DFT results

According to r2SCAN0, cristobalite-type boron phosphate has a magnetic moment of 0.00 μ_B/atom.